Simulation summary

GGA-PBEsol run on TiNiSb (F-43m) finished: net magnetic moment = 0.00 μB/atom
r²SCAN run on LaIrSn (P-62m), (20-21) surface finished: surface energy = 1.11 J/m2